Bi-substituted Pbca ZrO₂ (antipolar orthorhombic), Bi/(all cations) = 6.25%, compensating O vacancy site fraction = 1.56%, stress-free, one quasi-random Zr30Bi2O63 cell | r2SCAN+rVV10 | effective coordination number of Bi: 6.2 | average first-shell bond length of Bi: 2.313 Å | effective coordination number of Zr: 6.7 | average first-shell bond length of Zr: 2.148 Å | effective coordination number of O: 3.4 | average first-shell bond length of O: 2.152 Å
Si(100)-(2×1):H with H–Si–Si–H dimers, Nb atom (bonded to H and 5 Cl) of intact adsorbed NbCl5, coverage 0.85 per nm² | HSE06 ΔSCF on r2SCAN+rVV10 geometries (remark: not checked against measurements; less sure, as electrons probably drifted into a level that the hole pulls down; less sure for a transition metal in a compound) | Nb 3d5/2 BE shift from Nb with 5 bonded Cl neighbors in NbCl₅ vapor: -2.41 eV
a free-standing (001) film of 2 cation layers cut from α-PbO2-type (Pbcn) TiO2, indexed on a 4.5 × 5.5 × 4.9 Å cell, bare | PBEsol on r2SCAN+rVV10 geometries (remark: not checked against measurements; the film left that phase as it relaxed, and what it became depends on the search) | surface excess energy per unit area relative to the parent crystal, averaged over both sides: 1.028 J/m^2 | magnitude of the vacuum potential step across the slab: 0.00 eV
Cu₂As (P4/nmm) | TASK (remark: not checked against measurements) | ρ₀λ product along a (constant mean free path approximation): 9.37 ×10⁻¹⁶ Ω m² | ρ₀λ product along c (constant mean free path approximation): 13.8 ×10⁻¹⁶ Ω m² | direction-averaged ρ₀λ product (constant mean free path approximation): 10.5 ×10⁻¹⁶ Ω m²
reaction Co(CO)4(g) → Co(s) + 2 C(s) + 2 CO2(g) | RPBE//rev-vdW-DF2 (remark: this method missed its lab check, putting depositions too far uphill) | ΔE_elec of reaction: -2.08 eV | Gibbs free energy of reaction at 200 °C and 1 bar partial pressure of each gas: -2.15 eV | Gibbs free energy of reaction at 300 °C and 1 bar partial pressure of each gas: -2.17 eV | Gibbs free energy of reaction at 400 °C and 1 bar partial pressure of each gas: -2.19 eV
t-phase ZrO₂ (space group P42/nmc) with 6.25 cation% Ga and 6.25 cation% Ta, stress-free, one quasi-random Zr28Ga2Ta2O64 cell | GGA-PBEsol (remark: not checked against measurements) | pseudocubic short-axis length: 5.050 Å | intermediate axis length of the pseudocubic unit cell: 5.055 Å | largest pseudocubic lattice parameter: 5.209 Å
an isolated pair of neutral Br and Sr atoms, lowest electronic state found, classical scattering by the repulsive part of the potential, by centre-of-mass energy | scalar-relativistic ωB97M-V (remark: not checked against measurements) | MTCS at 100 eV: 5.03 Å² | MTCS at 300 eV: 2.96 Å² | MTCS at 1000 eV: 1.52 Å² | MTCS at 3000 eV: 0.799 Å²
Pca2_1 ZrO₂ (111) slab in vacuum (10 cation layers), polar axis c, with 1 × (F⁻ added on the positive face and O replaced by F on the negative face) per 46 Å² cell | r2SCAN+rVV10 (remark: not checked against measurements) | polar displacement at the film center normalized to the bulk value (along the bulk polar direction): 103 % | in-plane cation–anion polar displacement magnitude δ∥ at the film center: 0.237 Å | cation off-centring towards the positive face, measured relative to the anions at the film centre: 0.181 Å
gas-phase dissociation BMe2(NHtBu)⁺ → BMe(NHtBu) + CH3⁺ | ωB97M-V//ωB97X-D3(BJ) (remark: not checked against measurements) | dissociation energy (T = 0 K): 5.53 eV
amorphous InGaZnO4, Zn atom (with a share of the trapped electrons; neighbours O at 1.94, 2.14 and 2.19 Å; nearest metal In at 2.58 Å; 3.68 Å from the defect) at interstitial H (charge -1; as a hydroxyl; nearest metals Ga at 2.5 Å, Ga at 2.5 Å, Zn at 2.6 Å, Zn at 3.0 Å and In at 3.3 Å) | r2SCAN meta-GGA (remark: a learned potential made the glass; it may ionize in a larger cell; metals trap two of the electrons, and in HSE06 such forms are almost never as stable as charge +1; includes a lasting rearrangement of the glass) | sphere-projected s population difference for the same atom (defective minus defect-free): 0.12
AsGaIn≡As• centre near the interface of Al₂O₃ on As-terminated In₀.₅Ga₀.₅As(001), 1.4 Å into the In0.5Ga0.5As from interface 2, the lower As-terminated (001) face of In0.5Ga0.5As against Al2O3, total charge 0, reaction: As• + H2 → As-H + H | r2SCAN meta-GGA (remark: one path at one site in one model; a route with other bond changes is lower; the released atom ends up bonded, not free; a doubtful saddle; no saddle lies above both ends; not checked against measurements) | transition-state energy relative to the isolated neutral dangling bond and gas-phase H₂: 0.49 eV
dissociative electron attachment to gas-phase Rh(O)H₂ yielding Rh(O)H⁻ + H | CCSD(T)//ωB97X-D3(BJ) (remark: not checked against measurements; some of this molecule's thresholds have a large triples correction; a ground state's spin is unsure) | thermochemical onset at 0 K: 0.63 eV
bond-breaking step that turns adsorbed CH₂OH into adsorbed HCHO plus hydrogen adatom on Al/Ir-terminated IrAl(110) | rev-vdW-DF2 (remark: not checked against measurements) | surface reaction energy ΔE, each adsorbate in its own cell: -0.36 eV
4H-SiC, H–P complex (Hᵢ–P_Si), 4H polytype, charge 0, on the Si site with 4 C at 1.89 to 1.90 Å | r2SCAN meta-GGA (remark: such values missed their lab check) | carbon 1s initial-state core-level shift (CLS) in binding energy with respect to the pristine crystal, for the one atom with the highest value among 3 inequivalent types 2.8 Å from the center of the defect: 0.35 eV | initial-state Si 2p core-level shift (CLS) in binding energy vs. pristine bulk, mean over 2 atoms 3.3 Å from the defect centre: 0.03 eV | initial-state shift in Si 2p core-electron binding energy (ΔCEBE) from its perfect-crystal value, for a single atom 3.4 Å from the defect center: 0.00 eV | initial-state shift in C 1s core-electron binding energy (ΔCEBE) from its perfect-crystal value, for a single atom 4.1 Å from the defect center: -0.11 eV
wurtzite Al0.75Sc0.25N with Hf on 6.25% of the cation sites and compensating vacancies on 2.08% of the cation sites, (0001) film at -2% biaxial strain, one quasi-random Al32Sc12Hf3N48 cell | r2SCAN+rVV10 (remark: the same calculation in HSE06 missed its lab check) | calculated bandgap (counting any defect levels): 2.79 eV
dangling bond of N3≡Si• type near the Si₃N₄ interface with both polar faces of Al₀.₂₅Ga₀.₇₅N, 5.1 Å into the amorphous Si3N4 from interface 2, the N face, (000-1), of Al0.25Ga0.75N against Si3N4, total charge 0, reaction: Si• + HF → Si-F + H | r2SCAN meta-GGA (remark: one path at one site in one model; a higher saddle may be missing; more than one step, with one saddle converged; not checked against measurements) | transition-state energy relative to the isolated neutral dangling bond and gas-phase HF: -0.10 eV
Ir(111), with a quarter layer of O in fcc hollows (2×2), C atom (bonded to H, 2 C and Hf; one of 5 alike) of intact adsorbed HfCp(NMe2)3, coverage 0.98 per nm² | r2SCAN+rVV10 | C–H bond length: 1.08 Å | minimum bond distance r_min(C–C): 1.41 Å | d_max(C–C): 1.42 Å | C–Hf bond length: 2.52 Å | height z (z = 0 at the top heavy atom of the adsorbate-free surface): 3.3 Å
amorphous HfO₂ with 6.7 OH/nm², reaction Hf(NEtMe)4 → HfC12H32N4(H)* (in which the surface's O-H bond parts, with what it took from the surface in brackets; Hf(NEtMe)4 = tetrakis(ethylmethylamido)hafnium) at a full inhibitor layer of trimethoxy(propyl)silane (bound by Si(nPr)(OMe)3 + H* → SiC5H13O2* + CH4O; 2.5 per nm²), 1.19 nm² cell | r2SCAN+rVV10 (remark: an unconfirmed saddle; one patch of a glass that a learned potential made) | Bader atomic charge of the O atom taking part in the reaction, at the transition state: -1.32 e | Bader atomic charge of the H atom taking part in the reaction, at the transition state: 0.55 e | Bader atomic charge of the Hf atom taking part in the reaction, at the transition state: 2.46 e | Bader atomic charge of the N atom taking part in the reaction, at the transition state: -1.17 e
reaction Mo(PhEt)2(g) → Mo(s) + 2 cyclo[C(CHCH2)CHCHCHCHCH](g) + 2 H2(g), PhEt: ethylbenzene | ωB97M(2) with measured sublimation enthalpies (remark: the same calculation in ωB97M-V missed its lab check) | ΔHr at 298 K: 1.57 eV
amorphous In-Ga-Zn oxide (In:Ga:Zn = 2:2:1), In atom (bonded to 6 O at 2.12 to 2.34 Å), defect-free, quenched sample 6 | HSE06 on r2SCAN geometries (remark: such values missed their lab check, which had only other elements; a learned potential made the glass) | C_Q(¹¹⁵In): -144 MHz
near-surface diffusion of atomic O into the Rh(110) slab, 1.6 O atoms/nm², from its most stable site up to 2.15 Å deep to that 2.15 to 4.3 Å deep | rev-vdW-DF2 | Ea (overall, without ZPE): 1.31 eV | zero-point energy (ZPE) contribution to the activation barrier: -0.03 eV | kinetic prefactor (300 °C): 8.7e+12 s⁻¹
Li–I pair (neutral atoms, isolated), lowest electronic state found, spin-unrestricted | scalar-relativistic CCSD(T) (remark: unlike r2SCAN's) | number of spin-up minus spin-down electrons with the atoms 0.15 Å apart: 2
dried amorphous SiO2, with strained, exposed Si and 1.4 free OH per nm², reaction [C4H9S]* + HfCl4 → Cl* + [C4H9S]HfCl3 at a full inhibitor layer of butanethiol (bound by BuSH → C4H9S* + H*; 0.7 per nm²), 1.45 nm² cell, gas at 10 Pa | transition-state theory on optB88-vdW//r2SCAN+rVV10 (remark: not checked against measurements; one patch of a glass that a learned potential made; the slab has a lower form; with estimated vibrations) | log10(r_net / s⁻¹) per site at 150 °C, competing reactions neglected: -6.7 | log10(r_net / s⁻¹) per site at 250 °C, competing reactions neglected: -5.5 | log10(r_net / s⁻¹) per site at 350 °C, competing reactions neglected: -4.7
dissociative electron ionisation of an isolated TaF₄Cl molecule giving neutral TaF₄, Cl⁺ and 2 outgoing electrons | B2GP-PLYP-D3(BJ)//ωB97X-D3(BJ) (remark: not checked against measurements) | thermochemical onset at 0 K: 17.20 eV
gas-phase dissociation GeH2(NHMe2) → GeH2 + HNMe2 | ωB97M-V//ωB97X-D3(BJ) (remark: not checked against measurements) | D_0: 1.16 eV
substitutional F_O at the 180° domain boundary on (100) in tetragonal PbTiO₃, with a and b clamped to SrTiO3, charge +1, defect at (0, 0.5, 0.5) of the non-polar parent's cell, one defect per 65 Å² of wall, wall moving held flat | r2SCAN on r2SCAN+rVV10 geometries (remark: not checked against measurements; uncorrected for its images' field, which can attract the wall) | activation energy of the single wall step that crosses the defect, taken in the easier direction: 0.316 eV | activation energy for the domain wall to step through the defect (harder direction): 0.377 eV | overall barrier to wall passage through the defect, lower-barrier direction: 0.419 eV | maximum cumulative energy rise as the domain wall passes the defect, harder direction: 0.419 eV
carbon-doped oxide (SiCOH) with one CH3 for every three Si (amorphous Si₃₀C₁₀O₅₅H₃₀ model), reaction Si-CH3 + HF → Si-F + CH4 of one molecule with one Si-CH3 bond, at one 1.84 Å bond picked as typical, with the attacked Si bonded to 3 O and 1 C, and the leaving C to 3 H and 1 Si at angles of 111°, 111° and 111° to the bond, at the transition state | r2SCAN+rVV10 (remark: the glass is a bond-switching model) | imaginary vibrational frequency with the remaining glass atoms frozen: 682 cm⁻¹ | Si–C distance for the scissile bond (attacked to departing atom): 2.10 Å | Si–F distance (attacked atom to the molecule's F): 1.97 Å | interatomic distance between the reacting molecule's F and the migrating H: 1.23 Å | separation between the departing carbon and the hydrogen being transferred: 1.29 Å
polar o-ZrO₂ with 6.25% of the cations replaced by Ti, stress-free, one quasi-random Zr30Ti2O64 cell, single domain, axis 1 the long one and 3 along the polarization as counted from fluorite | r2SCAN+rVV10 (remark: not checked against measurements) | elastic modulus C44: 84 GPa | elastic modulus C55: 78 GPa | elastic modulus C66: 120 GPa
SiO2 on Si3N4, Si atom (bonded to 3 O at 1.62 to 1.67 Å and 1 Si at 2.35 Å; 1.4 Å from the defect's centre; 3.1 Å into the amorphous SiO2 from the interface) at an O vacancy (charge 0; 4.0 Å into the amorphous SiO2 from the interface) in a stack | HSE06 ΔSCF (remark: atoms' shifts narrowly missed their lab check; one small model of the interface; the frozen core made Si's shifts 12% too large in test molecules) | Si 2p chemical shift relative to the same atom in the absence of the defect: -0.56 eV
β-Si3N4 (P63/m), Mg on Si's site next to a vacancy of N, on the N site with 3 Si neighbours at a mean 1.73 Å, net spin 1 μB at charge 0 and 0 μB at charge -1 | HSE06 hybrid DFT (remark: one charge is never the lowest (negative U)) | (0/−1) thermodynamic transition level above the valence band edge: 0.96 eV | (0/−1) thermodynamic transition level below the conduction band edge: 4.81 eV
antipolar orthorhombic (Pbca) Hf₀.₅Zr₀.₅O₂ with W on 12.5% of the cation sites and charge-compensating vacancies on 6.25% of the cation sites, stress-free, one quasi-random Zr14Hf12W4O64 cell | GGA-PBEsol (remark: not checked against measurements) | pseudocubic short-axis length: 4.983 Å | intermediate axis length of the pseudocubic unit cell: 5.041 Å | largest pseudocubic lattice parameter: 5.225 Å
C (Fd-3m), interstitial O, neutral, 1e20 defects/cm³ | HSE06 (partly with r2SCAN force constants) + T-matrix and Boltzmann transport (remark: the same calculation in r2SCAN missed its lab check; from a small supercell, whose images affect the defect strongly) | κph at T = 200 K: 2100 W/(m·K) | κph at T = 400 K: 820 W/(m·K) | κph at T = 600 K: 614 W/(m·K)